Simulation summary

PBEsol on rescaled r2SCAN geometries (VASP) gives Ga on Si's site at the single Shockley stacking fault (3,1) on (0001) in SiC in P63mc (4H polytype, Zhdanov numbers counted towards the Si face, charge -1) (remark: not checked against measurements; uncertain by about 0.005 eV from the potential step across the fault) a segregation energy (on the site nearest the fault plane, negative if bound, from the bulk's hexagonal site, from the side of the polar fault on which the guest's energy is lower) of 0.018 eV and a segregation energy (on the lowest site near the fault, negative if bound, from the bulk's hexagonal site, from the side of the polar fault on which the guest's energy is lower) of -0.060 eV.
DFT (r2SCAN) predicts that hexagonal N4 Si3 in P63/m (structure type β-Si3N4, tensile axis ∥ [2-1-13], other σ_ij = 0) has a tensile modulus at low strain of 314 GPa.
r2SCAN+rVV10 gives one He atom in P-doped silica glass (PSG, atomic P/Si = 1/8, Si32P4O74 supercell) (at rest in the deepest energy well of a single cell, centered 2.97 Å from the closest atom of the undisturbed matrix, with a closest contact of 2.98 Å between He and O) (remark: the glass is a bond-switching model) a q_Bader(He) of -0.01 e, a displacement of the most displaced atom of the amorphous host of 0.02 Å and a deformation energy of the glass of 0.00 eV.
ωB97M-V//ωB97X-D3(BJ) gives the gas-phase reaction Hf(CH3O)(MeCp)2(CH3) + B(OH)(OSiH3)2 → Hf(OB(OSiH3)2)(CH3O)(MeCp)(CH3) + MeCpH (second reactant: a molecular model of boron's hydroxyl; surface modeled: silica; MeCpH: 1-methylcyclopentadiene) a ratio of the Eckart tunneling-corrected to the uncorrected rate constant for the highest TS at 100 °C of 2.6, a ratio of the Eckart tunneling-corrected to the uncorrected rate constant for the highest TS at 200 °C of 1.8, a ratio of the Eckart tunneling-corrected to the uncorrected rate constant for the highest TS at 300 °C of 1.5 and a ratio of the Eckart tunneling-corrected to the uncorrected rate constant for the highest TS at 400 °C of 1.3.